Simulation summary

1. am-InGaZnO4, O atom (neighbours Ga at 1.89 Å (which has 4 O), Ga at 1.91 Å (5 O), Zn at 2.02 Å (4 O); 2.48 Å from the defect) at interstitial H (charge -1; as H on metal; nearest metals Zn at 1.6 Å, Ga at 1.7 Å, Zn at 3.0 Å, Zn at 3.2 Å and Ga at 3.3 Å): r²SCAN (remark: such values missed their lab check; a learned potential made the glass; usually not the lowest form at this charge) nuclear quadrupole coupling constant C_Q of ¹⁷O 5.52 MHz, quadrupolar asymmetry 0.12
2. amorphous SiO2 with 4.1 OH per nm², reaction O-H* + Hf(MeCp)2Me(OMe) → O-Hf(MeCp)2(OMe)* + CH4 (Hf(MeCp)2Me(OMe) = methoxo(methyl)bis(methylcyclopentadienyl)hafnium) at a full inhibitor layer of trimethoxy(propyl)silane (bound by Si(nPr)(OMe)3 + H* → SiC5H13O2* + CH4O; 2.8 per nm²), 1.45 nm² cell, gas at 10 Pa: transition-state theory on HSE06-D3(BJ)//r2SCAN+rVV10 (remark: not checked against measurements; a structure isn't fully relaxed; from a constrained structure, not a true saddle; one patch of a glass that a learned potential made; the final products' energy is unknown; the slab has a lower form; with estimated vibrations) log₁₀ of the net reaction rate per surface site (s⁻¹) at 150 °C, side reactions ignored -48.4, log₁₀ of the net reaction rate per surface site (s⁻¹) at 250 °C, side reactions ignored -39.9, log₁₀ of the net reaction rate per surface site (s⁻¹) at 350 °C, side reactions ignored -34.1